First-principles data

[r²SCAN+rVV10] aluminum (100) surface, bare before adsorption, with 3.1 × 10¹⁴ Cl atoms/cm² adsorbed, 1.27 nm² slab cell (remark: a rebuilt layer, which a real surface needn't reach; this method missed its lab check on level shifts): work function Φ = 5.19 eV, shift in work function (ΔΦ) caused by the surface modification = 0.77 eV
[r²SCAN+rVV10] pseudomorphic Pt overlayer on Fe(100), 3 atomic layers (remark: the program warned about an electronic state): Φ = 5.78 eV, d_min(first layer–Fe_sub) = 2.57 angstrom, QTAIM (Bader) charge per atom of the first layer = -0.45 e, magnitude of the Hirshfeld spin moment per top-layer atom = 0.40 Bohr magnetons, d-band centre of the outermost atomic layer, referenced to the Fermi energy = -2.18 eV
[r²SCAN+rVV10] RuAl (110) surface, bare before adsorption, with 16.0 × 10¹⁴ O atoms/cm² adsorbed, 1.00 nm² slab cell (remark: a rebuilt layer, which a real surface needn't reach; r2SCAN+rVV10's magnetism here may be an artefact; this method missed its lab check on level shifts): work function Φ = 4.96 eV, shift in work function (ΔΦ) caused by the surface modification = 0.13 eV
[r²SCAN] Ir (Fm-3m), free-standing 1.16 nm thick (100) film, 6 atomic layers, with 6.7 O atoms/nm² adsorbed in an ordered layer on the top face (remark: this method missed its lab check on elements' work functions): (Φ_top + Φ_bottom)/2 = 5.99 eV
[r²SCAN+rVV10] NiAl (110) surface, bare before adsorption, with 4.3 × 10¹⁴ I atoms/cm² adsorbed, 0.92 nm² slab cell (remark: this method missed its lab check on level shifts): work function Φ = 4.09 eV, shift in work function (ΔΦ) caused by the surface modification = -0.78 eV
[RPBE on rescaled r²SCAN geometries] NiSi (Pnma), free-standing 0.67 nm thick (010) film, 4 atomic layers, with 3.5 O atoms/nm² adsorbed in an ordered layer on the top face (remark: this method missed its lab check on elements' work functions): (Φ_top + Φ_bottom)/2 = 4.70 eV
[rev-vdW-DF2] an adlayer of atomic F on Al/Co-terminated CoAl(110), 0.91 nm² cell: work function at a coverage of 1.1 per nm² = 5.12 eV, Bader net charge per adsorbed species (mean) at 1.1/nm² = -0.85 e, work function at a coverage of 4.4 per nm² = 5.09 eV, Bader net charge per adsorbed species (mean) at 4.4/nm² = -0.89 e, work function at a coverage of 8.8 per nm² = 5.24 eV, Bader net charge per adsorbed species (mean) at 8.8/nm² = -0.89 e
[r²SCAN] CoSi2 (Fm-3m), free-standing 0.75 nm thick (110) film, 4 atomic layers, with 5 F atoms/nm² adsorbed in an ordered layer on the top face (remark: this method missed its lab check on elements' work functions): (Φ_top + Φ_bottom)/2 = 5.35 eV
[rev-vdW-DF2] layer of CH3O adsorbed on the silicon-terminated (10-11) face of hexagonal-phase MoSi2, slab cell with a surface area of 1.07 nm² (remark: the surface itself rearranges; at best metastable in rev-vdW-DF2): work function at a coverage of 9.4 per nm² = 2.74 eV, Bader net charge per adsorbed species (mean) at 9.4/nm² = -0.84 e
[r²SCAN+rVV10] pseudomorphic Os overlayer on Fe(110), 3 atomic layers: Φ = 5.48 eV, d_min(first layer–Fe_sub) = 2.58 angstrom, QTAIM (Bader) charge per atom of the first layer = -0.21 e, magnitude of the Hirshfeld spin moment per top-layer atom = 0.02 Bohr magnetons, d-band centre of the outermost atomic layer, referenced to the Fermi energy = -2.20 eV
[rev-vdW-DF2] atomic Cl adlayer on Si-terminated TaSi2(10-12), slab cell with a surface area of 1.53 nm² (remark: the surface itself rearranges): work function at a coverage of 7.9 per nm² = 5.36 eV, Bader net charge per adsorbed species (mean) at 7.9/nm² = -0.68 e, work function at a coverage of 11.1 per nm² = 5.61 eV, Bader net charge per adsorbed species (mean) at 11.1/nm² = -0.67 e
[rev-vdW-DF2] adlayer of atomic I on Si-terminated IrSi(011) (axes b < a < c), slab cell with a surface area of 1.57 nm²: work function at a coverage of 10.2 per nm² = 4.83 eV, Bader net charge per adsorbed species (mean) at 10.2/nm² = -0.13 e
[RPBE on rescaled r²SCAN geometries] RuSi (Pm-3m), free-standing 0.73 nm thick (100) film, 5 atomic layers, both faces Si-terminated (remark: this method missed its lab check on elements' work functions): work function Φ = 4.99 eV
[r²SCAN] cubic RhSi (rhodium silicide) (#198), unsupported nanowire of diameter 1.06 nm with its axis along [100], made, 32 atoms per unit cell, composition Rh16Si16 (remark: this method missed its lab check on elements' work functions): work function Φ = 4.79 eV
[RPBE//r²SCAN+rVV10] gold (100) surface, bare before adsorption, with 11.9 × 10¹⁴ Br atoms/cm² adsorbed, 1.34 nm² slab cell (remark: a rebuilt layer, which a real surface needn't reach; r2SCAN+rVV10 missed its lab check on level shifts): work function Φ = 5.88 eV, shift in work function (ΔΦ) caused by the surface modification = 1.03 eV
[rev-vdW-DF2] CH3C-covered Ru(10-15), slab cell with a surface area of 1.35 nm²: work function at a coverage of 10.3 per nm² = 3.32 eV, Bader net charge per adsorbed species (mean) at 10.3/nm² = -0.43 e, work function at a coverage of 11.1 per nm² = 3.22 eV, Bader net charge per adsorbed species (mean) at 11.1/nm² = -0.44 e, work function at a coverage of 11.8 per nm² = 3.11 eV, Bader net charge per adsorbed species (mean) at 11.8/nm² = -0.44 e
[rev-vdW-DF2] AlCl-covered Ni(111), slab cell with a surface area of 0.85 nm² (remark: lies above a mixture of thinner and denser layers in rev-vdW-DF2): work function at a coverage of 2.4 per nm² = 5.77 eV, Bader net charge per adsorbed species (mean) at 2.4/nm² = 1.03 e
[rev-vdW-DF2] Si-terminated C54-TiSi2(111) with an adlayer of C6H6, slab cell with a surface area of 1.82 nm² (remark: at best metastable in rev-vdW-DF2; a forced packing, past saturation; lies above a mixture of thinner and denser layers in rev-vdW-DF2): work function at a coverage of 3.9 per nm² = 3.69 eV, Bader net charge per adsorbed species (mean) at 3.9/nm² = -1.05 e
[r²SCAN+rVV10] pseudomorphic Rh on Fe(110), 2 monolayers: Φ = 5.36 eV, d_min(first layer–Fe_sub) = 2.55 angstrom, QTAIM (Bader) charge per atom of the first layer = -0.17 e, magnitude of the Hirshfeld spin moment per top-layer atom = 0.56 Bohr magnetons, d-band centre of the outermost atomic layer, referenced to the Fermi energy = -2.10 eV
[r²SCAN+rVV10] isolated Mn atom on suspended graphene with a 555-777 reconstructed double vacancy, as adsorbed, periodic sheet model with 70 atoms: work function of the atom-bearing side = 4.58 eV
[rev-vdW-DF2] CH3O adlayer on the Si-terminated NbSi2(10-12) surface, slab cell with a surface area of 1.53 nm²: work function at a coverage of 0.7 per nm² = 4.52 eV, Bader net charge per adsorbed species (mean) at 0.7/nm² = -0.79 e, work function at a coverage of 2.6 per nm² = 3.58 eV, Bader net charge per adsorbed species (mean) at 2.6/nm² = -0.82 e, work function at a coverage of 3.9 per nm² = 3.12 eV, Bader net charge per adsorbed species (mean) at 3.9/nm² = -0.83 e
[PBEsol on rescaled r²SCAN geometries] cubic Mo (molybdenum) (#229), unsupported nanowire of diameter 0.44 nm with its axis along [100], made, 3 atoms per period (remark: this method missed its lab check on elements' work functions; partly reconstructed from the ideal cut): work function Φ = 3.77 eV
[r²SCAN on rescaled PBEsol geometries] cubic Pt (platinum) (#225), suspended (110)-oriented film, 3.05 nm in thickness,, 22 ML thick (remark: this method missed its lab check on elements' work functions): work function Φ = 5.34 eV
[r²SCAN+rVV10] pseudomorphic Ir overlayer on Nb(100), 1 ML: Φ = 4.52 eV, d_min(first layer–Nb_sub) = 2.61 angstrom, QTAIM (Bader) charge per atom of the first layer = -1.12 e, magnitude of the Hirshfeld spin moment per top-layer atom = 0.00 Bohr magnetons, d-band centre of the outermost atomic layer, referenced to the Fermi energy = -1.99 eV